LaAgOTe (P4/nmm) by r2SCAN+rVV10 → density 7.38 g/cm³, energy above competing phases -14 meV/atom, cohesive energy 5.32 eV/atom
BiZrSc (I4/mmm, tetragonal) by PBE → volume 24.4 Å³ per atom
NiY6Si2 (P-62m, hexagonal) by r2SCAN → largest atomic moment 0.26 μB, magnetisation 0.14 T, size of the spin polarisation at Fermi level 83 %, lead of parallel spins over the best other order 82 meV per magnetic atom
SrI2 (strontium iodide) (C2/m, monoclinic) by r2SCAN → density 3.22 g/cm³, energy above competing phases 13 meV/atom, cohesive energy 3.38 eV/atom; vs measured: SrI2 (Pbca): density = 4549 kg/m³ (298 K), cohesive energy = 3.23 eV per atom (heats of formation)
Cs2AsF5 (Cm, monoclinic) by r2SCAN → volume 20.5 Å³ per atom
rock-salt scandium phosphide (Fm-3m, cubic) by r2SCAN → density 3.35 g/cm³, cohesive energy 5.40 eV/atom, states at Fermi level 0.10 per eV per atom; vs measured: density = 3.28 g/cm³ (X-ray), cohesive energy = 1062 kJ/mol (heats of formation)
FeVO4 (P-421m) by PBE+U → formation energy -1.97 eV per atom; vs measured: FeVO4 (P-1): formation enthalpy = -277.72 kcal/mol (298 K)
orthorhombic GeS (Pnma) by PBE → formation energy -0.27 eV per atom; vs measured: formation enthalpy = -69 kJ/mol (298 K)
AlNbO4 (F-43m) by PBE → density 2.11 g/cm³, energy above competing phases 25 meV/atom, cohesive energy 6.62 eV/atom
HfTaMo4 (F-43m) by PBE → shear modulus 67 GPa, Young's modulus 182 GPa
ScH2 (scandium dihydride) (Pnma, orthorhombic) by PBE → formation energy -0.49 eV per atom; vs measured: ScH2 (Fm-3m): formation enthalpy = -200 kJ/mol, or -0.691 eV/atom
zavaritskite (bismuth oxide fluoride) (P4/nmm, tetragonal) by vdW-DF-cx → magnetic moment 0.00 μB per atom
Eu3S2F4 (I4/mmm, tetragonal) by r2SCAN → volume 17.1 Å³ per atom
Ni2Mg3H12 (P-4m2, tetragonal) by r2SCAN → volume 7.4 Å³ per atom
NiTa4P (P4/mcc, tetragonal) by r2SCAN → volume 15.4 Å³ per atom
Al7Pt4Ni5 (P-43m, cubic) by PBE → density 9.84 g/cm³, energy above competing phases 64 meV/atom, cohesive energy 5.11 eV/atom, states at Fermi level 0.54 per eV per atom
BeBaSi2O6 (P21, monoclinic) by r2SCAN → energy above competing phases 24 meV/atom
NiSm2KO5 (Pnma, orthorhombic) by r2SCAN+U → density 6.31 g/cm³, energy above competing phases 51 meV/atom
PdNa2H4 (I4/mmm, tetragonal), start: HSE06 by GW (G₀W₀@HSE06) → calculated band gap 4.70 eV
HfZnF6 (R-3, rhombohedral) by r2SCAN → magnetic moment 0.00 μB per atom
Ir2NbGdSb2 (I-42d, tetragonal) by r2SCAN → largest atomic moment 7.04 μB, magnetisation 0.00 T, lead of parallel spins over the best other order -4 meV per magnetic atom
Nb3O7 (I-4m2) by r2SCAN → formation energy -2.83 eV per atom
Bi2AlNaCs2 (Ibam, orthorhombic) by r2SCAN+rVV10 → volume 38.5 Å³ per atom
RaBaPbTeO6 (R3) by HSE06 → magnetic moment 0.00 μB per atom